Within HSE06, Fe3 Ga2 In1 Ir3 Ti3 (space group Imm2) is found to have an energy of mixing ΔE_mix (reference states: TiFeIrGa and TiFeIrIn, both in space group F-43m) of 10.67 meV/atom.